Calculated properties

Formula	Symmetry	Case	Method	Remark	Result
EuC2	I4/mmm	-	PBEsol+U+SOC	-	maximum magnitude of the site-projected orbital moment 0.021 Bohr magnetons
MgP2	I4122	-	HSE06	-	computed minimum direct energy gap 2.032 eV
La2AgZn3	Cm	-	PBEsol	-	electronic density of states near the Fermi level (within about 0.2 eV) 0.851 states/eV per atom; G_Hill 18.06 GPa; Hill Young's modulus EH 49.49 GPa; isotropically averaged Drude plasma energy 3.634 eV; (ρλ)_avg over directions 13.83 10⁻¹⁶ Ω m²; isotropic Poisson ratio (VRH) 0.370
Fr2TlInI6	Fm-3m, no. 225	-	PET-MAD-S 1.6+D3(BJ) (machine-learned potential)	-	E_f -1.34 eV atom⁻¹
Rb2CdZnP2	P-6m2, no. 187	-	BEEF-vdW	without LO-TO splitting	highest Γ-point phonon frequency 285 cm-1
Cu2CdSnSeSTe2	Cm	-	PET-MAD-S 1.6 (machine-learned potential)	-	volume per atom 26.4 Å³ per atom
AgF2H	P63/mmc, no. 194	under +1.5% shear between [1-100] and [0001]	rev-vdW-DF2	-	shearing stress (τ) 0.067 GPa
orthorhombic PtSi	Pnma	+3% biaxial strain in the (100) plane, other dimensions held	r2SCAN	-	electronic density of states near the Fermi level (within about 0.2 eV) 0.249 states/eV per atom; E(ε) − E(0) 34.11 meV/atom; ⟨σ∥⟩ (tension positive) 11.04 GPa
SrPtSn	P4/nmm, no. 129	-	LDA	-	electronic density of states near the Fermi level (within about 0.2 eV) 0.652 states/eV per atom
Sc2C	R-3m, no. 166	-	PBEsol	without LO-TO splitting	highest Γ-point phonon frequency 473 cm-1
Ti4Ni4In2BiSb	I-4, no. 82	under biaxial strain of -1% in the (001) plane	PBEsol	-	minimum optical phonon frequency ω_min at the Γ point (imaginary modes negative) 91.03 cm-1
RbK2TlBr4	P2/m, no. 10	-	DD-RSH-CAM	-	computed minimum direct energy gap 6.247 eV